{"compound": "Cs2NaInBr2Cl4", "space_group": "#139", "method": "r2SCAN+D3(BJ)", "remark": "doubtful: the cell and its end members may not have kept one structure", "alloy formation enthalpy from the Fm-3m parent compounds Cs2NaInCl6 and Cs2NaInBr6 [meV/atom]": 5.783}